- Nb3VAu3 [P-6m2]: PBEsol (remark: not the ground state; doubtful: two programs disagree under PBEsol) energy of mixing ΔE_mix (reference states: Nb₄Au₃ and V₄Au₃, both in space group P6/mmm) 49.81 meV per atom
- CdGePAs [I212121]: SCAN+rVV10 calculated minimum direct band gap 0.568 eV
- 1T-SnSe2 [P-3m1], +4.5% uniaxial strain along [11-20], other dimensions held: r2SCAN+D3(BJ) (remark: without LO-TO splitting) highest-frequency Γ mode without LO–TO splitting 241 cm-1
- Ba₅In intermetallic [P4/mmm], -2.4% biaxial strain in the (100) plane: r2SCAN DOS within ~0.2 eV of E_F 1.437 states/eV per atom, E(ε) − E(0) 5.247 meV per atom, average in-plane normal stress (+ tensile, − compressive) -0.612 GPa
- CuHgNaSe₄Sn [I-4]: PET-MAD-S 1.6 (machine-learned potential) formation enthalpy -0.51 eV per atom
- Ti5AlC2 [P-6m2]: HSE06 calculated energy band gap 0.00 eV
- ScAl5N6 [P-4m2], +1.6% biaxial strain in the (110) plane: PBEsol (remark: without LO-TO splitting) highest-frequency Γ mode without LO–TO splitting 822 cm-1
- O₄SbY [P2₁/c]: r2SCAN+D3(BJ) m_h* (harmonic average over directions) 2.642 mₑ
- magnesium thallium bismuth chloride MgTlBiCl₆ [P312]: r2SCAN (remark: without LO-TO splitting) highest-frequency Γ mode without LO–TO splitting 269 cm-1
- BeCd₄S₂Se₃ [Imm2]: PBEsol m_h* (harmonic average over directions) 0.237 mₑ
- ordered PtS₀.₅Se₁.₅ [P-3m1]: rVV10 DOS within ~0.4 eV of E_F 0.255 states/eV per atom
- Hf₃S₆Se₄Zr₂ [P3m1], at 2 GPa: LDA (remark: doubtful: the gap is so narrow that the bands may be crossed or inverted) calculated minimum direct band gap 0.630 eV
- rubidium orthovanadate (Rb₃VO₄) [I-42m]: r2SCAN mass density 3.407 g/cm³, mean NN distance 2.120 Å, a-axis length 5.836 Å, unit cell dimension c 10.63 Å, average Rb-site bond length (4 nearest neighbors) 2.786 Å
- rubidium lithium mercury fluoride RbLiHgF₆ [P312]: HSE06 (remark: without LO-TO splitting) highest-frequency Γ mode without LO–TO splitting 467 cm-1
- calcium cobalt manganese germanide CaCoMnGe₂ [I-4m2], +1.5% biaxial strain in the (001) plane: PBEsol+SOC DOS within ~0.2 eV of E_F 0.554 states/eV per atom, maximum site-projected spin moment 2.432 μB, magnitude of the largest atomic orbital magnetic moment 0.024 μB
- AsAt₂Cd₄P [I-4]: PBEsol conduction-band effective mass 0.04 mₑ